Mo(110), with half a layer of O in threefold hollows (2×1), MoCl5 adsorbed on a full inhibitor layer of aniline (bound by aniline → C6H6N* + ½ H2; 3.9 per nm²), less one molecule per cell,, 1.82 nm² cell / r²SCAN+rVV10 (remark: the adsorbed precursor is ionized, so this holds only at about one per cell) / shortest distance from the molecule's Cl to an inhibitor's H 2.59 Å / precursor Mo height relative to the top of the undisturbed layer (highest heavy atom) 1.0 Å / net Bader charge of the adsorbed molecule -0.69 e
bare Pt(111), MoCl5 adsorbed on a full inhibitor layer of butanal (bound by butanal → C4H7O* + ½ H2; 5.4 per nm²), 1.67 nm² cell / r²SCAN+rVV10 (remark: the adsorbed precursor is ionized, so this holds only at about one per cell; the reference layer relaxed to a lower form) / shortest distance from the molecule's Cl to an inhibitor's H 2.83 Å / precursor Mo height relative to the top of the undisturbed layer (highest heavy atom) 2.6 Å / net Bader charge of the adsorbed molecule -0.49 e